With r²SCAN, we obtain for the C$_\text{Al}$ defect in cubic ordered In$_{0.25}$Al$_{0.75}$P [P-43m] (an ordered alloy) a C–P nearest-neighbour bond length for charge +1 of 1.98 angstrom, a C displacement from the ideal lattice site, charge state +1 of 0.02 angstrom, a C–P nearest-neighbour bond length for charge 0 of 1.87 angstrom, a C displacement from the ideal lattice site, charge state 0 of 0.54 angstrom, a C–P nearest-neighbour bond length for charge -1 of 1.84 angstrom and a C displacement from the ideal lattice site, charge state -1 of 0.87 angstrom.